Calculated properties

Cu3AlP2 [R3m] was studied in r2SCAN+rVV10, where its density equals 4.85 g/cc, its E_compound − E_competing phases equals 282 meV per atom, its E_coh per atom equals 3.89 eV/atom and its electronic density of states at the Fermi level N(E_F) equals 0.32 per eV per atom. Cu3Nb2N3S [P1] was studied in r2SCAN+rVV10, where its density equals 6.97 g/cc, its E_compound − E_competing phases equals 85 meV per atom, its E_coh per atom equals 5.49 eV/atom and its electronic density of states at the Fermi level N(E_F) equals 0.23 per eV per atom. Within DFT-r2SCAN, Sr2NiGa5Si [P6_3/mmc] is found to have a density of 5.26 g/cc, an E_compound − E_competing phases of 202 meV per atom, an E_coh per atom of 3.35 eV/atom and an electronic density of states at the Fermi level N(E_F) of 0.36 per eV per atom. Within DFT-r2SCAN, MgMoCo [Imma] is found to have a density of 6.43 g/cc, an E_compound − E_competing phases of 337 meV per atom, an E_coh per atom of 3.69 eV/atom and an electronic density of states at the Fermi level N(E_F) of 0.67 per eV per atom. YNiCoO4 [P-1] was studied in r2SCAN+U, where its density equals 5.90 g/cc and its E_compound − E_competing phases equals 44 meV per atom. Within DFT-r2SCAN, NaZnBi6 [P2_1/m] is found to have a density of 8.75 g/cc, an E_compound − E_competing phases of 40 meV per atom, an E_coh per atom of 2.10 eV/atom and an electronic density of states at the Fermi level N(E_F) of 0.18 per eV per atom. Within r2SCAN+rVV10, Bi2WTe5 [P1] is found to have a density of 8.04 g/cc, an E_compound − E_competing phases of 38 meV per atom, an E_coh per atom of 3.42 eV/atom and an electronic density of states at the Fermi level N(E_F) of 0.08 per eV per atom. ScMoN2 [P6_3/mmc] was studied in DFT-r2SCAN, where its density equals 6.71 g/cc, its E_coh per atom equals 6.04 eV/atom and its electronic density of states at the Fermi level N(E_F) equals 0.761 per eV per atom. Ga2ZrO3 [P21/c] was studied in DFT-r2SCAN, where its density equals 5.50 g/cc, its E_compound − E_competing phases equals 61 meV per atom, its E_coh per atom equals 5.71 eV/atom and its electronic density of states at the Fermi level N(E_F) equals 0.07 per eV per atom. Within r2SCAN+rVV10, CuPtMo2S6 [P312] is found to have a density of 6.01 g/cc, an E_compound − E_competing phases of 136 meV per atom, an E_coh per atom of 4.69 eV/atom and an electronic density of states at the Fermi level N(E_F) of 0.13 per eV per atom. epsilon-Co3N was studied in DFT-r2SCAN, where its density equals 8.19 g/cc, its E_compound − E_competing phases equals 174 meV per atom, its E_coh per atom equals 4.57 eV/atom and its electronic density of states at the Fermi level N(E_F) equals 0.43 per eV per atom. Experiment gives Co3N (hexagonal close-packed) a density of 7.92 g/cm³. Within r2SCAN+rVV10, V2O5 [Cmcm] is found to have a density of 3.75 g/cc, an E_compound − E_competing phases of 62 meV per atom and an E_coh per atom of 5.89 eV/atom. Experimentally, V2O5 (Pmmn) has a cohesive energy of 5.6292 eV per atom (0 K). Experimentally, V2O5 (orthorhombic, Pmmn) has a density of 3.35 g/cm³ (theoretical density). Within r2SCAN+rVV10, SbTe2 [C2/m] (NSP calculation) is found to have a density of 6.61 g/cc, an E_coh per atom of 2.65 eV/atom and an electronic density of states at the Fermi level N(E_F) of 0.56 per eV per atom. Within DFT-r2SCAN, Mg2IrO4 [Imma] (NSP calculation) is found to have a density of 6.59 g/cc, an E_coh per atom of 5.14 eV/atom and an electronic density of states at the Fermi level N(E_F) of 0.65 per eV per atom. Within DFT-r2SCAN, Ti4CrMnInSb [Pmm2] is found to have a density of 6.44 g/cc, an E_compound − E_competing phases of 121 meV per atom, an E_coh per atom of 4.02 eV/atom and an electronic density of states at the Fermi level N(E_F) of 0.41 per eV per atom. Li8LuScTi4Te13 [P3m1] was studied in DFT-r2SCAN, where its density equals 5.19 g/cc, its E_compound − E_competing phases equals 43 meV per atom, its E_coh per atom equals 3.66 eV/atom and its electronic density of states at the Fermi level N(E_F) equals 0.16 per eV per atom. Within DFT-r2SCAN, ScTi4Co3Pd12 [P4mm] is found to have a density of 9.80 g/cc, an E_compound − E_competing phases of 25 meV per atom, an E_coh per atom of 4.90 eV/atom and an electronic density of states at the Fermi level N(E_F) of 0.28 per eV per atom. NiCoScF7 [Cc] was studied in r2SCAN+U+rVV10, where its density equals 4.13 g/cc and its E_compound − E_competing phases equals 32 meV per atom. AuCr2SbO4 [P3] was studied in r2SCAN+U+rVV10, where its density equals 7.49 g/cc, its E_compound − E_competing phases equals 50 meV per atom and its electronic density of states at the Fermi level N(E_F) equals 0.06 per eV per atom. Sc2PdGe [P2_1/m] was studied in DFT-r2SCAN, where its density equals 5.82 g/cc, its E_compound − E_competing phases equals 13 meV per atom and its electronic density of states at the Fermi level N(E_F) equals 0.18 per eV per atom. WCu3As4 [P6_3/mmc] was studied in r2SCAN+rVV10, where its density equals 8.32 g/cc, its E_compound − E_competing phases equals 187 meV per atom, its E_coh per atom equals 3.98 eV/atom and its electronic density of states at the Fermi level N(E_F) equals 0.40 per eV per atom. K3In2 [P4_132] was studied in DFT-r2SCAN, where its density equals 2.96 g/cc, its E_compound − E_competing phases equals 120 meV per atom, its E_coh per atom equals 1.54 eV/atom and its electronic density of states at the Fermi level N(E_F) equals 0.41 per eV per atom. Within DFT-r2SCAN, In2Al [P4/mbm] is found to have a density of 6.03 g/cc, an E_coh per atom of 2.71 eV/atom and an electronic density of states at the Fermi level N(E_F) of 0.38 per eV per atom. BaAl2Ge [P4mm] was studied in DFT-r2SCAN, where its density equals 4.13 g/cc, its E_compound − E_competing phases equals 167 meV per atom, its E_coh per atom equals 3.56 eV/atom and its electronic density of states at the Fermi level N(E_F) equals 0.30 per eV per atom. Within DFT-r2SCAN, Ti4ON4 [Cmcm] is found to have a density of 5.01 g/cc, an E_compound − E_competing phases of 67 meV per atom, an E_coh per atom of 6.56 eV/atom and an electronic density of states at the Fermi level N(E_F) of 0.36 per eV per atom. ordered In2.5Al0.5O2 [R-3m] was studied in DFT-r2SCAN, where its density equals 6.70 g/cc, its E_compound − E_competing phases equals 35 meV per atom, its E_coh per atom equals 4.26 eV/atom and its electronic density of states at the Fermi level N(E_F) equals 0.14 per eV per atom. Within DFT-r2SCAN, MgInZrN3 [P4mm] is found to have a density of 5.12 g/cc, an E_compound − E_competing phases of 296 meV per atom, an E_coh per atom of 4.84 eV/atom and an electronic density of states at the Fermi level N(E_F) of 0.07 per eV per atom. Within DFT-r2SCAN, Si(BF4)2F2 [I-4m2] is found to have a density of 2.01 g/cc, an E_compound − E_competing phases of 94 meV per atom and an E_coh per atom of 5.04 eV/atom. Within r2SCAN+rVV10, CuMnOSe [P-3m1] is found to have a density of 5.73 g/cc, an E_compound − E_competing phases of 149 meV per atom, an E_coh per atom of 4.27 eV/atom and an electronic density of states at the Fermi level N(E_F) of 0.55 per eV per atom. GaHfN2 [Pm] was studied in DFT-r2SCAN, where its density equals 9.53 g/cc, its E_compound − E_competing phases equals 55 meV per atom, its E_coh per atom equals 5.95 eV/atom and its electronic density of states at the Fermi level N(E_F) equals 0.11 per eV per atom. Bi2Se [P-3m1] was studied in r2SCAN+rVV10, where its density equals 8.67 g/cc, its E_compound − E_competing phases equals 6 meV per atom, its E_coh per atom equals 2.84 eV/atom and its electronic density of states at the Fermi level N(E_F) equals 0.05 per eV per atom. Sc(C2N3)(CN2) [Pmma] was studied in r2SCAN+rVV10, where its density equals 1.67 g/cc, its E_compound − E_competing phases equals 209 meV per atom and its E_coh per atom equals 6.05 eV/atom.